Relaxed structures from a DFT study of N on O's site near the interface of SiO2 on the polar faces of GaN

They can include metastable forms and reference structures, such as a clean host or a free molecule. Learned potentials proposed many of the starting structures, and made any amorphous part.

A periodic cell (Ga79H6N76O72Si33, charge +1), relaxed in r2SCAN:
266
Lattice="11.4786 0 0 -0.4415 11.4701 0 0.483 -0.349 25.1699" pbc="T T T"
N 2.31 8.853 0.448
N 8.466 7.202 0.523
N 4.602 11.119 0.619
N 9.389 4.183 0.72
N 3.229 5.736 0.729
N 0.124 6.482 0.732
N 5.418 8.014 0.699
N 6.257 4.882 0.761
N 10.716 9.566 0.843
N 1.894 0.465 0.861
N 10.321 1.189 0.925
N 7.207 1.927 0.917
N 1.015 3.47 0.867
N 7.729 10.358 0.863
N 4.118 2.725 0.983
Ga 4.08 9.351 1.222
Ga 8.022 5.432 1.278
Ga 1.887 7.066 1.27
Ga 10.26 7.737 1.262
Ga 7.206 8.55 1.332
Ga 1.036 10.093 1.326
Ga 6.766 0.116 1.4
Ga 3.724 0.885 1.359
Ga 2.768 3.999 1.446
Ga 11.128 4.741 1.377
Ga 5.005 6.204 1.377
Ga 0.57 1.704 1.515
Ga 8.986 2.432 1.454
Ga 5.889 3.187 1.538
Ga 9.462 10.892 1.51
N 4.098 9.318 3.228
N 3.681 0.89 3.347
N 11.151 4.719 3.343
N 8.069 5.49 3.275
N 4.993 6.255 3.322
N 1.904 7.047 3.259
N 10.258 7.777 3.259
N 7.198 8.536 3.292
N 1.026 10.073 3.297
N 6.762 0.122 3.369
N 0.586 1.676 3.442
N 8.962 2.433 3.414
N 2.769 3.976 3.385
N 9.426 10.847 3.44
N 5.879 3.187 3.458
Ga 3.222 5.771 3.949
Ga 0.127 6.522 3.907
Ga 8.513 7.258 3.94
Ga 5.419 8.049 3.921
Ga 2.355 8.816 3.931
Ga 1.916 0.378 3.978
Ga 10.296 1.169 4.046
Ga 7.204 1.901 4.031
Ga 4.09 2.679 4.005
Ga 1.005 3.47 4.013
Ga 9.38 4.233 3.984
Ga 6.322 4.997 3.985
Ga 10.748 9.54 3.958
Ga 7.645 10.313 3.982
Ga 4.55 11.078 3.962
N 1.897 0.382 5.946
N 6.311 5 5.936
N 3.235 5.76 5.901
N 0.135 6.514 5.887
N 8.513 7.266 5.909
N 5.431 8.046 5.899
N 2.357 8.825 5.899
N 10.752 9.554 5.925
N 4.553 11.086 5.933
N 10.296 1.154 6.011
N 7.197 1.915 5.983
N 4.088 2.691 5.961
N 1.003 3.448 5.957
N 9.376 4.224 5.952
N 7.651 10.318 5.952
Ga 11.156 4.727 6.537
Ga 1.915 7.034 6.504
Ga 10.277 7.779 6.534
Ga 6.761 0.122 6.569
Ga 3.662 0.892 6.553
Ga 0.598 1.664 6.599
Ga 8.961 2.434 6.591
Ga 5.866 3.216 6.556
Ga 2.762 3.992 6.555
Ga 8.058 5.501 6.596
Ga 4.99 6.269 6.569
Ga 7.192 8.535 6.563
Ga 4.119 9.305 6.569
Ga 1.028 10.073 6.577
Ga 9.426 10.814 6.571
N 1.938 7.04 8.437
N 6.769 0.13 8.531
N 3.654 0.902 8.507
N 5.855 3.225 8.508
N 2.729 4.007 8.501
N 11.147 4.707 8.486
N 4.996 6.266 8.539
N 10.269 7.782 8.492
N 7.201 8.541 8.532
N 4.134 9.306 8.55
N 0.599 1.653 8.605
N 8.964 2.41 8.572
N 8.039 5.495 8.565
N 1.03 10.082 8.563
N 9.449 10.802 8.565
Ga 0.172 6.512 8.998
Ga 10.296 1.126 9.1
Ga 7.153 1.936 9.137
Ga 4.059 2.726 9.065
Ga 9.385 4.227 9.147
Ga 2.35 8.783 9.146
Ga 4.546 11.122 9.117
Ga 1.94 0.377 9.231
Ga 0.994 3.476 9.185
Ga 6.268 4.98 9.242
Ga 3.224 5.771 9.178
Ga 8.517 7.276 9.193
Ga 5.463 8.018 9.203
Ga 10.775 9.507 9.201
Ga 7.656 10.319 9.152
N 3.976 2.766 10.95
N 0.238 6.515 10.862
N 7.08 1.964 11.075
N 9.351 4.256 11.085
N 3.234 5.779 11.105
N 2.383 8.799 11.103
N 7.701 10.35 11.1
N 4.534 11.149 11.095
N 10.18 1.248 11.208
N 0.921 3.476 11.21
N 8.512 7.292 11.17
N 5.481 8.049 11.23
N 10.822 9.445 11.244
N 1.966 0.399 11.275
N 6.213 4.964 11.26
Ga 4.136 9.345 11.491
Ga 11.107 4.861 11.62
Ga 6.78 0.168 11.688
Ga 3.78 1.052 11.749
Ga 0.595 1.662 11.711
Ga 8.79 2.547 11.72
Ga 5.695 3.14 11.74
Ga 10.358 7.566 11.677
Ga 9.468 10.694 11.685
Ga 2.744 4.028 11.804
Ga 8 5.496 11.773
Ga 1.898 7.002 11.794
Ga 7.244 8.596 11.893
Ga 1.12 10.032 11.921
Ga 4.912 6.275 11.97
N 10.697 0.653 12.727
O 10.628 6.09 13.054
O 4.881 2.047 13.208
H 2.742 3.935 13.326
H 1.667 6.942 13.3
O 6.144 11.259 13.411
O 8.642 2.197 13.494
O 8.173 5.374 13.559
O 7.465 8.958 13.672
O 1.437 9.834 13.687
O 4.811 6.401 13.789
Si 9.622 1.123 14.146
Si 9.595 5.636 14.244
Si 7.065 10.368 14.379
O 8.483 11.208 14.621
Si 4.967 2.439 14.815
O 6.055 3.662 14.851
O 10.149 4.296 14.928
O 3.153 8.097 14.878
Si 2.385 9.521 14.952
O 3.561 10.655 14.956
Si 3.934 6.695 15.119
O 10.581 1.732 15.284
O 3.518 2.921 15.338
O 2.829 5.498 15.31
O 9.631 6.875 15.278
O 0.992 3.509 15.632
O 5.456 1.211 15.733
O 6.127 10.261 15.704
Si 10.903 3.229 15.872
Si 2.498 4.038 15.925
O 7.388 5.859 16.024
Si 4.752 11.093 15.979
Si 6.781 4.335 16.144
O 1.55 9.584 16.318
Si 8.524 6.973 16.444
O 4.79 6.813 16.529
O 7.905 3.301 16.667
O 8.186 8.549 16.657
O 10.512 9.873 16.852
O 5.621 4.461 17.274
O 10.354 3.309 17.405
O 2.592 4.127 17.51
Si 0.501 9.593 17.523
Si 9.036 9.661 17.498
O 4.247 10.809 17.484
O 8.131 10.992 17.667
Si 5.273 5.95 17.844
O 9.13 6.5 17.864
Si 8.826 3.203 18.01
O 0.532 8.161 18.299
O 0.91 10.792 18.551
O 6.612 6.434 18.671
O 8.575 1.831 18.803
Si 2.747 4.87 18.922
O 4.061 5.828 18.898
Si 4.889 -0.181 19.024
Si 8.022 0.326 18.983
O 8.383 4.372 19.048
O 9.39 9.209 19.017
O 6.433 0.273 19.135
Si 8.148 5.98 19.051
O 1.46 5.801 19.225
O 3.999 1.151 19.282
Si 0.995 7.305 19.603
O 2.932 3.655 19.949
O 4.045 10.04 20.002
Si 1.207 -0.135 20.082
O 2.271 8.057 20.245
O 1.652 1.409 20.287
Si 3.138 2.097 20.292
O 8.165 11.099 20.331
Si 9.439 10.112 20.374
O 8.605 6.616 20.454
O 10.712 11.093 20.518
O 11.231 7.154 20.654
Si 2.887 9.38 20.947
O 1.712 10.483 21.07
Si 9.767 7.367 21.302
O 9.457 8.951 21.484
O 3.968 2.187 21.674
O 5.357 0.032 22.34
O 3.26 8.927 22.471
Si 4.841 1.472 22.812
O 9.665 6.749 22.823
O 5.74 8.956 23.421
O 4.931 4.463 23.519
O 1.135 7.641 23.518
O 6.058 2.229 23.584
O 9.782 2.22 23.638
O 11.071 4.585 23.557
O 2.336 5.032 23.573
O 1.128 1.186 23.745
O 8.376 4.415 23.653
O 6.981 6.555 23.663
O 7.802 -0.252 23.819
O 4.283 6.905 23.812
Si 2.303 8.697 23.781
O 9.926 10.642 23.843
Ga 5.614 10.698 23.785
Ga 0.773 5.892 23.934
Si 8.537 7.039 23.948
O 8.329 8.626 23.853
O 1.654 10.195 23.885
O 3.709 1.032 23.961
Ga 6.615 3.995 23.975
Ga 10.864 0.886 24.114
Si 9.802 3.761 24.061
Si 3.786 5.375 24.099
Si 5.744 7.553 24.095
Si 2.321 0.275 24.266
Si 8.457 10.162 24.258
H 1.505 3.066 25.013
H 11.141 9.341 24.996
H 7.664 1.546 25.06
H 4.683 2.4 25.137

A periodic cell (Ga79H6N76O72Si33, charge +2, net moment 1 μB), relaxed in r2SCAN:
266
Lattice="11.4786 0 0 -0.4415 11.4701 0 0.483 -0.349 25.1699" pbc="T T T"
N 2.32 8.839 0.413
N 8.49 7.21 0.522
N 4.605 11.115 0.597
N 9.409 4.188 0.709
N 3.259 5.72 0.724
N 0.149 6.466 0.708
N 5.423 8.017 0.679
N 1.889 0.444 0.839
N 6.3 4.943 0.784
N 10.719 9.556 0.835
N 7.728 10.356 0.85
N 10.318 1.179 0.907
N 7.213 1.938 0.879
N 4.128 2.717 0.916
N 1.029 3.454 0.854
Ga 4.077 9.352 1.221
Ga 3.719 0.881 1.339
Ga 8.079 5.45 1.328
Ga 1.902 7.056 1.264
Ga 10.291 7.729 1.265
Ga 7.216 8.555 1.34
Ga 1.039 10.073 1.328
Ga 6.771 0.125 1.39
Ga 8.995 2.432 1.448
Ga 2.779 3.978 1.444
Ga 11.155 4.731 1.381
Ga 5.008 6.231 1.418
Ga 0.568 1.691 1.506
Ga 5.896 3.203 1.483
Ga 9.464 10.882 1.506
N 1.916 7.037 3.244
N 10.271 7.766 3.249
N 4.102 9.312 3.212
N 6.763 0.121 3.345
N 3.687 0.888 3.315
N 11.165 4.713 3.332
N 8.085 5.488 3.286
N 5 6.254 3.334
N 7.203 8.529 3.287
N 1.035 10.06 3.286
N 0.592 1.666 3.423
N 8.968 2.431 3.395
N 5.883 3.192 3.404
N 2.783 3.966 3.369
N 9.429 10.836 3.427
Ga 0.138 6.513 3.912
Ga 8.527 7.258 3.95
Ga 5.424 8.05 3.934
Ga 2.362 8.805 3.934
Ga 1.923 0.37 3.969
Ga 10.299 1.16 4.038
Ga 7.203 1.904 4.009
Ga 4.106 2.671 3.996
Ga 1.016 3.458 4.007
Ga 9.398 4.225 3.988
Ga 6.331 4.987 3.989
Ga 3.225 5.76 3.956
Ga 10.754 9.532 3.957
Ga 7.646 10.313 3.981
Ga 4.551 11.076 3.952
N 1.904 0.369 5.925
N 7.192 1.909 5.949
N 4.097 2.678 5.946
N 1.01 3.441 5.939
N 9.384 4.22 5.937
N 6.317 4.987 5.932
N 3.238 5.747 5.897
N 0.14 6.506 5.881
N 8.519 7.257 5.906
N 5.43 8.035 5.897
N 2.361 8.811 5.894
N 10.755 9.543 5.915
N 7.645 10.31 5.941
N 4.551 11.075 5.915
N 10.297 1.145 5.987
Ga 11.163 4.716 6.538
Ga 1.918 7.021 6.51
Ga 10.282 7.77 6.538
Ga 6.755 0.123 6.556
Ga 3.663 0.881 6.553
Ga 0.602 1.654 6.583
Ga 8.957 2.428 6.567
Ga 5.872 3.203 6.564
Ga 2.768 3.976 6.555
Ga 8.066 5.488 6.602
Ga 4.993 6.253 6.574
Ga 7.194 8.52 6.559
Ga 4.121 9.298 6.573
Ga 1.031 10.066 6.572
Ga 9.425 10.807 6.56
N 1.937 7.023 8.439
N 6.754 0.129 8.515
N 3.653 0.884 8.505
N 8.951 2.412 8.515
N 5.861 3.206 8.511
N 2.736 3.988 8.494
N 11.15 4.696 8.48
N 4.996 6.243 8.538
N 10.268 7.769 8.495
N 7.196 8.509 8.518
N 9.435 10.789 8.539
N 0.606 1.645 8.554
N 8.045 5.478 8.569
N 4.135 9.295 8.552
N 1.028 10.072 8.556
Ga 0.169 6.497 9.009
Ga 10.294 1.143 9.08
Ga 7.174 1.929 9.143
Ga 4.064 2.708 9.068
Ga 9.389 4.2 9.147
Ga 2.345 8.77 9.142
Ga 7.628 10.298 9.097
Ga 4.543 11.111 9.129
Ga 1.926 0.378 9.231
Ga 0.995 3.453 9.177
Ga 3.223 5.749 9.181
Ga 8.518 7.254 9.204
Ga 5.459 7.995 9.204
Ga 10.771 9.501 9.176
Ga 6.273 4.961 9.251
N 0.222 6.51 10.874
N 10.269 1.102 11.041
N 4.003 2.741 10.952
N 7.649 10.3 11.041
N 7.147 1.938 11.098
N 9.375 4.173 11.091
N 3.228 5.751 11.107
N 2.371 8.78 11.096
N 4.535 11.126 11.126
N 0.921 3.445 11.179
N 8.511 7.243 11.185
N 5.474 8.016 11.228
N 1.955 0.393 11.265
N 6.223 4.935 11.267
N 10.788 9.464 11.281
Ga 9.422 10.765 11.434
Ga 4.127 9.311 11.485
Ga 11.116 4.834 11.62
Ga 6.784 0.14 11.678
Ga 0.542 1.635 11.736
Ga 8.926 2.4 11.698
Ga 5.728 3.104 11.747
Ga 10.346 7.557 11.704
Ga 3.763 1.036 11.754
Ga 2.737 3.99 11.794
Ga 8.023 5.42 11.788
Ga 1.893 6.979 11.795
Ga 7.245 8.564 11.879
Ga 1.12 10.03 11.901
Ga 4.91 6.241 11.972
O 10.627 6.044 13.075
O 4.88 2.055 13.227
H 2.706 3.893 13.317
H 1.653 6.938 13.298
O 6.791 -0.037 13.443
N 11.312 0.994 13.479
O 9.019 2.087 13.5
O 8.19 5.283 13.579
O 7.439 8.985 13.648
O 1.434 9.862 13.672
O 4.783 6.381 13.79
Si 9.595 5.608 14.276
Si 7.138 10.399 14.378
Si 9.793 1.075 14.462
O 8.627 11.124 14.69
Si 4.945 2.45 14.833
O 6.046 3.66 14.901
O 3.113 8.089 14.855
Si 2.381 9.528 14.93
O 3.591 10.63 14.926
O 10.149 4.315 15.047
Si 3.888 6.686 15.105
O 2.773 5.495 15.29
O 9.588 6.883 15.273
O 3.49 2.931 15.352
O 6.164 10.299 15.678
O 5.423 1.216 15.751
O 10.409 1.776 15.764
O 0.956 3.488 15.767
Si 2.473 4.046 15.947
O 7.333 5.9 16.023
Si 4.766 11.089 15.958
Si 10.864 3.323 16.094
Si 6.755 4.368 16.184
O 1.536 9.618 16.29
Si 8.488 6.992 16.446
O 4.723 6.825 16.528
O 7.9 3.373 16.74
O 8.165 8.573 16.663
O 10.485 9.893 16.842
O 5.6 4.506 17.318
O 2.629 4.188 17.524
Si 0.478 9.587 17.485
Si 9.009 9.691 17.496
O 4.262 10.777 17.462
O 10.323 3.54 17.614
O 8.117 11.035 17.675
Si 5.236 6.003 17.855
O 9.073 6.505 17.877
Si 8.773 3.298 18.117
O 0.507 8.142 18.236
O 0.89 10.751 18.547
O 6.561 6.531 18.676
O 8.559 1.883 18.846
Si 2.743 4.926 18.935
O 4.045 5.894 18.939
Si 4.867 -0.146 18.979
Si 7.995 0.377 18.985
O 9.361 9.236 19.017
O 6.399 0.338 19.119
Si 8.078 6.047 19.079
O 3.947 1.183 19.185
O 8.247 4.433 19.153
O 1.45 5.84 19.256
Si 0.961 7.346 19.577
O 2.921 3.693 19.95
Si 1.155 -0.111 20.039
O 4.02 10.117 20.015
O 1.545 1.458 20.118
Si 3.036 2.108 20.165
O 2.203 8.153 20.23
O 8.119 11.128 20.332
Si 9.394 10.144 20.369
O 8.55 6.689 20.479
O 10.674 11.116 20.509
O 11.192 7.212 20.62
Si 2.844 9.456 20.935
O 1.704 10.602 21.076
Si 9.745 7.423 21.291
O 9.419 8.999 21.497
O 3.759 2.062 21.612
O 5.489 0.069 22.302
O 3.233 9 22.467
Si 4.676 1.383 22.693
O 9.704 6.796 22.821
O 5.886 2.279 23.377
O 5.697 8.934 23.383
O 11.137 4.535 23.53
O 1.193 7.562 23.457
O 9.757 2.215 23.645
O 4.999 4.328 23.578
O 8.483 4.485 23.595
O 2.39 4.932 23.571
O 1.104 1.171 23.727
O 7.002 6.505 23.678
O 4.364 6.788 23.737
O 7.783 -0.261 23.811
O 8.251 8.61 23.849
Si 2.273 8.689 23.761
O 9.906 10.621 23.825
Ga 5.602 10.672 23.803
O 3.682 0.865 23.891
Ga 0.831 5.837 23.922
O 1.524 10.136 23.887
Ga 6.745 4.468 24.019
Si 8.592 7.047 23.958
Ga 10.839 0.869 24.102
Si 9.857 3.754 24.06
Si 3.821 5.299 24.114
Si 5.747 7.551 24.092
Si 2.252 0.21 24.254
Si 8.441 10.151 24.25
H 7.719 1.552 25.024
H 1.515 3.054 25
H 11.15 9.335 24.99
H 4.675 2.404 25.07

A periodic cell (Ga79H6N76O72Si33, charge +1), relaxed in r2SCAN:
266
Lattice="11.4786 0 0 -0.4415 11.4701 0 0.483 -0.349 25.1699" pbc="T T T"
N 2.289 8.856 0.44
N 8.446 7.204 0.52
N 4.579 11.12 0.618
N 9.367 4.185 0.714
N 3.205 5.737 0.724
N 0.102 6.485 0.725
N 5.397 8.013 0.695
N 1.874 0.469 0.847
N 6.234 4.882 0.754
N 10.696 9.57 0.834
N 10.299 1.191 0.917
N 7.183 1.927 0.909
N 0.991 3.472 0.861
N 7.707 10.357 0.856
N 4.092 2.725 0.977
Ga 4.056 9.351 1.217
Ga 7.999 5.434 1.272
Ga 1.864 7.07 1.264
Ga 10.239 7.741 1.257
Ga 7.184 8.55 1.329
Ga 1.015 10.098 1.318
Ga 6.744 0.117 1.397
Ga 3.699 0.886 1.359
Ga 8.963 2.434 1.446
Ga 2.743 4 1.442
Ga 11.106 4.744 1.372
Ga 4.981 6.204 1.371
Ga 0.548 1.706 1.508
Ga 5.864 3.187 1.53
Ga 9.44 10.894 1.504
N 4.068 9.322 3.224
N 3.649 0.893 3.345
N 11.126 4.723 3.339
N 8.042 5.493 3.268
N 4.965 6.258 3.315
N 1.876 7.052 3.254
N 10.232 7.781 3.252
N 7.17 8.54 3.289
N 0.998 10.079 3.291
N 6.734 0.126 3.364
N 0.56 1.679 3.434
N 8.935 2.437 3.403
N 5.85 3.189 3.449
N 2.741 3.979 3.381
N 9.399 10.851 3.433
Ga 3.193 5.775 3.943
Ga 0.099 6.526 3.903
Ga 8.488 7.261 3.932
Ga 5.389 8.052 3.913
Ga 2.324 8.822 3.929
Ga 1.883 0.382 3.983
Ga 10.269 1.173 4.04
Ga 7.178 1.907 4.024
Ga 4.062 2.682 4
Ga 0.977 3.47 4.012
Ga 9.354 4.235 3.977
Ga 6.293 5 3.975
Ga 10.721 9.545 3.954
Ga 7.619 10.319 3.979
Ga 4.52 11.082 3.956
N 9.347 4.226 5.942
N 6.278 5.005 5.926
N 3.203 5.764 5.894
N 0.103 6.522 5.883
N 8.485 7.272 5.9
N 5.395 8.052 5.891
N 2.32 8.834 5.9
N 10.719 9.561 5.919
N 7.621 10.327 5.947
N 4.516 11.092 5.926
N 1.856 0.386 5.955
N 10.265 1.16 5.999
N 7.168 1.924 5.973
N 4.055 2.694 5.956
N 0.971 3.447 5.958
Ga 5.834 3.222 6.546
Ga 2.73 3.996 6.55
Ga 11.125 4.732 6.527
Ga 1.884 7.04 6.498
Ga 10.247 7.791 6.534
Ga 7.16 8.539 6.545
Ga 6.725 0.133 6.554
Ga 3.623 0.897 6.551
Ga 0.551 1.666 6.621
Ga 8.935 2.434 6.592
Ga 8.027 5.504 6.578
Ga 4.958 6.273 6.559
Ga 4.083 9.312 6.562
Ga 0.984 10.077 6.589
Ga 9.401 10.827 6.572
N 1.91 7.046 8.43
N 6.725 0.145 8.511
N 3.608 0.906 8.509
N 5.816 3.234 8.497
N 2.699 4.015 8.496
N 11.118 4.715 8.473
N 8.003 5.499 8.545
N 4.963 6.274 8.533
N 10.239 7.795 8.496
N 7.164 8.543 8.51
N 4.092 9.316 8.549
N 0.54 1.655 8.631
N 8.936 2.416 8.564
N 0.973 10.083 8.585
N 9.42 10.811 8.553
Ga 0.142 6.519 8.986
Ga 7.126 1.953 9.115
Ga 4.025 2.73 9.06
Ga 9.354 4.235 9.123
Ga 2.303 8.791 9.145
Ga 7.629 10.333 9.103
Ga 4.51 11.133 9.106
Ga 1.891 0.381 9.233
Ga 10.227 1.111 9.203
Ga 0.962 3.484 9.175
Ga 6.236 4.987 9.229
Ga 3.193 5.779 9.175
Ga 8.485 7.276 9.164
Ga 5.426 8.03 9.178
Ga 10.708 9.524 9.251
N 0.229 6.503 10.847
N 3.95 2.768 10.947
N 7.648 10.359 11.009
N 7.064 1.985 11.053
N 9.325 4.302 11.057
N 3.221 5.796 11.105
N 8.478 7.297 11.142
N 2.333 8.811 11.101
N 4.499 11.16 11.095
N 10.196 1.376 11.238
N 0.928 3.504 11.208
N 5.438 8.064 11.234
N 1.919 0.399 11.299
N 6.186 4.969 11.251
N 10.751 9.402 11.319
Ga 4.082 9.36 11.476
Ga 6.764 0.177 11.617
Ga 0.555 1.683 11.65
Ga 11.091 4.856 11.6
Ga 8.764 2.601 11.701
Ga 5.672 3.139 11.726
Ga 10.339 7.526 11.667
Ga 3.741 1.059 11.751
Ga 2.733 4.043 11.804
Ga 7.969 5.511 11.757
Ga 1.872 7.007 11.79
Ga 7.204 8.614 11.78
Ga 1.056 10.029 11.943
Ga 4.894 6.28 11.966
Ga 9.274 10.385 12.037
N 10.457 0.571 12.599
O 10.618 6.096 13.04
O 4.876 2.044 13.201
H 2.769 3.955 13.326
H 1.661 6.946 13.3
O 6.672 -0.139 13.366
O 7.925 9.301 13.439
O 8.653 2.34 13.495
O 8.154 5.432 13.547
O 1.458 9.831 13.695
O 4.882 6.481 13.785
Si 9.631 1.229 14.084
Si 9.579 5.675 14.234
Si 7.186 10.513 14.345
O 8.926 -0.057 14.78
Si 4.993 2.413 14.81
O 6.074 3.643 14.857
O 3.156 8.083 14.913
O 10.14 4.367 14.963
Si 2.397 9.512 14.963
O 3.595 10.626 14.957
O 10.714 1.825 15.115
Si 3.996 6.713 15.124
O 9.618 6.932 15.25
O 2.936 5.483 15.288
O 3.547 2.882 15.359
O 1.031 3.604 15.607
O 6.18 10.192 15.58
O 5.515 1.168 15.696
Si 10.952 3.278 15.827
Si 2.557 4.044 15.916
Si 4.819 11.048 15.942
O 7.438 5.822 16.036
Si 6.81 4.305 16.151
O 1.553 9.597 16.322
O 4.857 6.826 16.532
Si 8.549 6.964 16.455
O 7.923 3.258 16.67
O 8.174 8.529 16.684
O 10.499 9.857 16.852
O 5.649 4.452 17.276
O 10.393 3.259 17.36
O 2.637 4.142 17.499
Si 0.494 9.588 17.521
Si 9.029 9.647 17.516
O 4.379 10.768 17.467
O 8.097 10.958 17.691
Si 5.319 5.946 17.847
O 9.186 6.491 17.86
Si 8.875 3.17 17.992
O 0.536 8.155 18.296
O 0.897 10.79 18.544
O 6.667 6.41 18.67
O 8.636 1.807 18.805
Si 2.785 4.877 18.914
O 4.101 5.835 18.895
Si 4.925 -0.185 19.01
Si 8.038 0.322 19.01
O 8.449 4.351 19.025
Si 8.205 5.956 19.046
O 9.408 9.205 19.03
O 6.449 0.318 19.182
O 3.992 1.129 19.224
O 1.496 5.806 19.217
Si 1.016 7.305 19.599
O 2.962 3.65 19.927
O 4.068 10.04 19.989
Si 1.216 -0.13 20.074
O 2.29 8.07 20.227
O 1.662 1.415 20.259
Si 3.156 2.086 20.252
Si 9.459 10.104 20.389
O 8.181 11.086 20.352
O 8.649 6.591 20.451
O 10.727 11.093 20.531
O 11.263 7.143 20.663
Si 2.906 9.388 20.938
O 1.737 10.498 21.054
Si 9.796 7.354 21.31
O 9.486 8.937 21.491
O 3.996 2.165 21.626
O 5.336 0.014 22.346
O 3.255 8.925 22.464
Si 4.833 1.465 22.798
O 9.669 6.745 22.832
O 5.73 8.953 23.419
O 4.908 4.453 23.519
O 1.123 7.644 23.508
O 6.05 2.224 23.568
O 9.759 2.221 23.632
O 8.358 4.416 23.645
O 11.058 4.579 23.554
O 2.317 5.035 23.565
O 1.104 1.187 23.733
O 6.97 6.555 23.658
O 7.782 -0.252 23.815
O 4.271 6.9 23.805
O 8.319 8.627 23.841
Si 2.29 8.701 23.771
O 9.906 10.644 23.835
Ga 5.595 10.692 23.793
O 3.682 1.054 23.938
Ga 0.753 5.895 23.928
Si 8.526 7.04 23.944
O 1.646 10.201 23.867
Ga 6.597 3.992 23.967
Ga 10.842 0.887 24.108
Si 9.783 3.761 24.055
Si 3.766 5.373 24.094
Si 5.73 7.55 24.091
Si 2.304 0.283 24.251
Si 8.438 10.162 24.252
H 1.481 3.07 25.006
H 11.12 9.345 24.988
H 7.639 1.544 25.052
H 4.648 2.398 25.13
